{"formula": "Ag2CdGeTe2S2", "sg": "C2, No. 5", "xc": "HSE06 hybrid DFT", "formation enthalpy [eV/atom]": -0.33}
{"formula": "Sc5O7", "sg": "C2/m, No. 12", "xc": "r2SCAN+rVV10", "volumetric mass density [g/cc]": 3.82, "energy above the lowest-energy combination of other phases [meV per atom]": 68, "cohesive energy of the solid [eV/atom]": 7.16, "density of states at the Fermi level [per eV per atom]": 0.14}